Compound	Space group	Functional	Energy of formation [eV/atom]	lab value
Mn4SnSe8	F-43m, cubic	r2SCAN	-0.65	-
MgZnNiO3	P3m1, trigonal	HSE06	-1.90	-
Y2Ru3Si3	P4/nmm	r2SCAN	-0.94	-
SrCa3Cu4N4	Imm2, orthorhombic	r2SCAN	-0.61	-
La4Al2O9	P21/c	HSE06	-3.48	-
K2Si4O9 wadeite	-	r2SCAN	-2.86	K2Si4O9 (phase not stated): formation enthalpy = -1035 kcal/mol (298 K, crystalline, from the elements)
NaMg4Ta4WRu2	P4/mmm, tetragonal	PBEsol	-0.13	-
KSnOF3	Pnma, orthorhombic	HSE06	-2.49	-
CoGe2	Cmce, orthorhombic	r2SCAN	-0.01	-
LiMgPtGa	P-3m1, trigonal	r²SCAN+rVV10	-0.66	-
La2MgTiO6	P21/c	r²SCAN+U	-3.62	-
NiSn	C2/m	r2SCAN	-0.19	NiSn (phase not stated): formation enthalpy = -62.7 kJ/mol (298 K)
Mn8Co13Sb8	R3m, rhombohedral	r2SCAN	-0.15	-
BeAl2SiO6	Cmce, orthorhombic	r2SCAN	-3.13	-
Tl2WO4	Fddd, orthorhombic	r²SCAN+rVV10	-1.74	Tl2WO4 (phase not stated): formation enthalpy = -1159 kJ/mol, or -1.716 eV/atom (298 K)
CaLaAlHfO6	Pc, monoclinic	r2SCAN	-3.61	-